| Crystal | Functional | Remark | Result |
|---|---|---|---|
| the reaction Ir(cyclo[CCHCHCHCH])* → Ir* + cyclo[CCHCHCHCH]* on Ir(111) | RPBE//rev-vdW-DF2 | - | forward barrier Ea,fwd, referenced to the adsorbed reactant 0.82 eV |
| the reaction CH2C(C)CC(CH)CH* → CH2C(C)CCCH* + CH* on Ru(10-15) | rev-vdW-DF2 | this method missed its lab check | forward barrier Ea,fwd, referenced to the adsorbed reactant 0.62 eV |
| dissociation step Mo(HI)NI2(ad) → MoNI2(ad) + HI(ad) on β-Mo2N(001) with mixed Mo/N termination | RPBE//rev-vdW-DF2 | a lower path, on which other bonds change too, may exist; only an estimate, as no saddle converged | forward barrier Ea,fwd, referenced to the adsorbed reactant 0.56 eV |
| the reaction AlH(CH3)2Cl* → Al(CH3)2Cl* + H* on Al-terminated RuAl(100) | RPBE//rev-vdW-DF2 | - | forward barrier Ea,fwd, referenced to the adsorbed reactant 0.60 eV |
| dissociation of adsorbed ScBr2 into adsorbed ScBr and Br on the Al/Sc-terminated Al3Sc(111) surface | RPBE//rev-vdW-DF2 | - | forward barrier Ea,fwd, referenced to the adsorbed reactant 0.94 eV |
| CCCCC* dissociation into CCCC* and C* on the Si-terminated NiSi2(111) surface | r²SCAN+rVV10//rev-vdW-DF2 | the same calculation in rev-vdW-DF2 missed its lab check; the surface itself rearranges | forward barrier Ea,fwd, referenced to the adsorbed reactant 2.06 eV |
| the reaction CH3C(N)N* → CH3CN* + N* on Al/Co-terminated CoAl(110) | r²SCAN+rVV10//rev-vdW-DF2 | the same calculation in rev-vdW-DF2 missed its lab check; the slab's lower magnetic state isn't used | forward barrier Ea,fwd, referenced to the adsorbed reactant 1.21 eV |
| the reaction COH* → OH* + C* on N/Ti-terminated TiN(100) | r²SCAN+rVV10//rev-vdW-DF2 | the same calculation in rev-vdW-DF2 missed its lab check | forward barrier Ea,fwd, referenced to the adsorbed reactant 0.28 eV |
| elementary step SiH3SiHSiH3* → SiH3SiH* + SiH3* on Ni-terminated δ-phase Ni2Si(100) (b < a < c setting) | optB88-vdW//rev-vdW-DF2 | the same calculation in rev-vdW-DF2 missed its lab check; a bond is so stretched that an adsorbate may be little more than its pieces; the barrier may be too low, as DFT didn't follow the whole path; only an estimate, as no saddle converged | forward barrier Ea,fwd, referenced to the adsorbed reactant 0.41 eV |
| dissociation step *CH2CNC → *CH2C + *CN on the (111) facet of Ni | RPBE//rev-vdW-DF2 | - | forward barrier Ea,fwd, referenced to the adsorbed reactant 0.40 eV |
| dissociation of adsorbed CH3NC(CH3)NCH2 into adsorbed CH3NC(CH3)NCH and H on the Co/Si-terminated CoSi(100) surface | rev-vdW-DF2 | this method missed its lab check | forward barrier Ea,fwd, referenced to the adsorbed reactant 0.89 eV; ETS − E(gas-phase reactant) -2.23 eV |
| CHNH(ads) → CNH(ads) + H(ads) on Al-terminated θ-phase CuAl2(001) | optB88-vdW//rev-vdW-DF2 | the same calculation in rev-vdW-DF2 missed its lab check | forward barrier Ea,fwd, referenced to the adsorbed reactant 1.54 eV |
| dissociation step *CCHCHCHC(C)CC → *CCHCHCHCC + *C2 on the (321) facet of Mo | rev-vdW-DF2 | this method missed its lab check | forward barrier Ea,fwd, referenced to the adsorbed reactant 0.34 eV |
| CH2CO* → CH2C* + O* on W(110) | rev-vdW-DF2 | this method missed its lab check | forward barrier Ea,fwd, referenced to the adsorbed reactant 0.35 eV; ETS − E(gas-phase reactant) -2.64 eV |
| the reaction CH3CHC* → CH2CHC* + H* on Rh(111) | RPBE//rev-vdW-DF2 | - | forward barrier Ea,fwd, referenced to the adsorbed reactant 0.91 eV |
| CH3NH_ad → CH2NH_ad + H_ad on IrSi (011) (Si-terminated, axes b < a < c) | optB88-vdW//rev-vdW-DF2 | the same calculation in rev-vdW-DF2 missed its lab check | forward barrier Ea,fwd, referenced to the adsorbed reactant 0.86 eV |